Simulation summary

SiH3N(CH3)2 adsorbed on the mixed cobalt/silicon-terminated (100) face of CoSi already covered with 3.4 N(CH3)2 species per square nanometer, in-plane cell area 1.17 nm² by RPBE//rev-vdW-DF2 (remark: the same calculation in rev-vdW-DF2 missed its lab check on clean surfaces; the layer rearranges into a higher form than its reference, and a lower one may exist; it may split as it lands) -> energy of adsorption (negative = exothermic) 0.75 eV
luzonite-type AlGa3As4, gallium-site magnesium (Mg(Ga)), ordered phase of the alloy by r²SCAN -> Bader charge on Mg for defect charge state q = -1 1.59 e
hydroxylated monoclinic ZrO2(-111), with 4.5 bridging OH per nm², F atom (bonded to Si) of intact adsorbed SiF4, coverage 0.75 per nm² by r2SCAN+rVV10 (remark: a bond of the surface opens) -> interatomic distance between bonded F and Si atoms 1.62 Å, vertical distance above the highest heavy atom of the adsorbate-free surface 2.4 Å
beta-gallium oxide (#12), oxygen-site vacancy next to gallium-site titanium (V(O)–Ti(Ga)), CN(Ga site) = 6 O at 2.00 Å on average, CN(O site) = 4 Ga at 2.01 Å on average, total moment 0 μ_B in the +3 charge state and 1 μ_B in the +2 charge state by DD-r2SCAN (remark: one charge is never the lowest (negative U); the pair isn't bound at some charges) -> (+3/+2) defect level above the top of the valence band 3.34 eV, (+3/+2) defect level below the bottom of the conduction band 2.20 eV
interstitial Rh in amorphous Hf2Si2O5N2, defect charge +1, energetically preferred site of each cell, arithmetic mean over cells by r²SCAN (remark: this method missed its lab check; a learned potential made the glass) -> nearest-neighbor distance of Rh 2.05 Å
amorphous oxide of Ga and Zn in the atomic ratio 1:5, O atom (neighbours Zn at 1.88 Å (which has 4 O), Zn at 1.90 Å (4 O), Zn at 1.90 Å (4 O)), pristine, quenched model 5, 1 eV broadening, energies calibrated against the measured ZnO peak by r2SCAN with a full core hole (remark: not checked against measurements; a learned potential made the glass) -> X-ray absorption cross-section σ at O K-edge peak 1 of 3 0.87 Mb, O K-edge absorption cross section at the 2nd of 3 peaks 0.83 Mb, peak absorption cross section σ_peak at the oxygen K edge (3rd peak out of 3) 0.46 Mb
non-crystalline In–Ga–Zn oxide with [In]:[Ga]:[Zn] = 10:1:1, O atom (bonded to 2 In and 1 Ga; 1.93 Å from the defect) at interstitial H (charge -1; as a hydroxyl; nearest metals In at 2.5 Å, In at 2.7 Å, In at 2.8 Å, Ga at 2.8 Å and Ga at 2.9 Å) by r²SCAN (remark: such values missed their lab check; a learned potential made the glass; it may ionize in a larger cell; metals trap two of the electrons, and in HSE06 such forms are almost never as stable as charge +1) -> ¹⁷O NMR quadrupolar coupling parameter C_Q 4.38 MHz, quadrupolar asymmetry 0.24
H diffusion from a deeper to a shallower site at Co/Si-terminated CoSi2(110), subsurface (up to 2.15 Å deep) → surface, most stable site of each, for the weakest-bound H at 9.9 atoms/nm² (8/cell), others still adsorbed by rev-vdW-DF2 (remark: not checked against measurements; rough, as the saddle is mainly a motion of other atoms; the saddle leads to a state with another adatom moved) -> zero-point vibrational energy (ZPVE) correction to the barrier height -0.02 eV, pre-exponential factor at 300 °C 9.7e+12 s⁻¹
t-Hf0.5Zr0.5O2 (100) slab in vacuum (P42/nmc, 8 cation layers), indexed with a = 3.6 Å, b = 3.6 Å, c = 5.2 Å, alternating Hf/Zr layers, coverage of 1 HF per 37 Å² surface cell on each side by HSE06 on r2SCAN+rVV10 geometries (remark: not checked against measurements; it may have no barrier to the lower form; sensitive to the arrangement of H; only metastable; the k-mesh can miss a band edge) -> E_vac − E_CBM(bulk) averaged over both faces 2.44 eV
short-circuited metal-ferroelectric-metal capacitor with (001)-oriented Pca21 ZrO2 and RuAl(110) electrodes, sharp-interface monodomain model, 8 cation planes, RuAl (CsCl prototype) strained to the film's in-plane cell, cubic fluorite reference for P by PBEsol on r2SCAN+rVV10 geometries (remark: not checked against measurements) -> internal electric field along the film normal (positive along the polarization) 2.2 MV/cm
adsorbate-free Cu(111), reaction Me* + H* → CH4 (ligand's removal by adsorbed hydrogen; following CH4 → Me* + H*), A = 0.88 nm² per surface cell by r2SCAN+rVV10 -> ZPE contribution to the activation energy -0.02 eV, zero-point correction to ΔE_rxn, to the separated products 0.11 eV
amorphous Al2O3 film with W(110) top and bottom electrodes and 6.2 × 10¹⁴ cm⁻² of extra oxygen, O atom (bonded to 3 Al at 1.73 to 1.82 Å; 2.8 Å from the defect's centre; 3.3 Å into the amorphous Al2O3 from the electrode's outer plane) at N on O's site (1.2 Å outside the electrode's outer plane) in a stack by PBEsol ΔSCF on r2SCAN geometries (remark: atoms' shifts narrowly missed their lab check; one small model of the interface; the stack has a lower, rebuilt form) -> change in the same atom's O 1s binding energy on introducing the defect -0.19 eV, initial-state part of the defect-induced O 1s BE shift (same atom, with vs. without the defect) -0.17 eV, core-hole screening contribution to the O 1s shift with respect to the same atom in the absence of the defect -0.02 eV
bare GaAs(110), etch step *AsH2 + *AsH → *As + AsH3(g) (AsH3 forming from AsH2 and a neighbouring AsH; once the site has reacted with 3 HF), 1.35 nm² cell by r2SCAN+rVV10 (remark: the initial surface may have a lower form; the reference surface relaxed to a lower form; the saddle covers only a later part of the step) -> zero-point vibrational energy correction to the barrier -0.10 eV
theta-alumina, oxygen-site fluorine next to oxygen-site fluorine (F(O)–F(O)), charge +1, spin 1/2, on the O site with 3 Al at a mean 1.83 Å and the O site with 3 Al at a mean 1.79 Å, about C1 symmetry, nucleus: Al with 3 O at 1.75 to 1.80 Å and 1 F at 1.98 Å, 2.71 Å from the atom with the most spin by HSE06 (remark: this charge is never the stable one; the isotropic part lacks core polarization) -> principal ²⁷Al hyperfine coupling of smallest magnitude 339 MHz, ²⁷Al principal hyperfine constant A_ii (middle in magnitude) 339 MHz, principal ²⁷Al hyperfine coupling of largest magnitude 405 MHz
InGaZnO4 in the amorphous state, In atom (neighbours O at 2.07, 2.16, 2.18, 2.19, 2.33 and 2.36 Å; nearest metal Ga at 3.15 Å; 3.94 Å from the defect) at an O vacancy with one H 2.5 Å away (charge 0; as H on metal; the missing O was bonded to 2 In and 2 Zn; the metals nearest to the vacant site are In at 2.3 Å, Zn at 2.4 Å, Zn at 2.4 Å, In at 2.8 Å and Zn at 2.9 Å) by HSE06 on r2SCAN geometries (remark: not checked against measurements; a learned potential made the glass; it may ionize in a larger cell; this method's Ga and In couplings were 30 to 70% too small in two measured radicals; the isotropic part lacks core polarization; this form is never the stable one in HSE06) -> isotropic hyperfine interaction with the indium-115 nucleus 209 MHz, principal ¹¹⁵In hyperfine coupling constant of least magnitude 208 MHz, ¹¹⁵In hyperfine interaction along the principal axis of second-strongest coupling 208 MHz, principal ¹¹⁵In hyperfine coupling constant of greatest magnitude 212 MHz
V_O near the SiO2/GaN(1-100) interface, 0.7 Å into the amorphous SiO2 from interface 1, total charge 0, reaction: the O vacancy + H2 → 2 H on its cations by HSE06 (remark: one path at one site in one model; an end point may not be fully relaxed; the path dips below its start; not checked against measurements) -> E_TS − E_IS 1.71 eV